First-principles data

- InGaZnO4 in the amorphous phase, O atom (bonded to 2 In and 1 Zn; 2.76 Å from the defect) at an O vacancy (charge 0; the missing O was bonded to 1 In, 1 Ga and 2 Zn; nearest metals Zn at 1.5 Å, Ga at 2.0 Å, Zn at 2.3 Å, In at 2.9 Å and Ga at 3.3 Å): LAK on r2SCAN geometries (remark: such values missed their lab check; a learned potential made the glass; the sign means little, as η is near 1) ¹⁷O quadrupolar coupling constant C_Q -3.67 MHz